Simulation summary

compound; case; theory; remark; smallest bond length d(O–Zn) [Å]; O-Zn bond length (max) [Å]; O–W(ads) bond length [Å]
pristine wurtzite ZnO(101̄0); "surface O atom (bonded to 2 Zn, and to W of the adsorbate; 0.3 Å above the adsorbate-free surface's top heavy atom) beside the adsorbed product of the step WF6 → WF5* + F*, θ = 0.75 nm⁻²"; r2SCAN+rVV10; the product may have lower forms; 2.09; 2.10; 1.81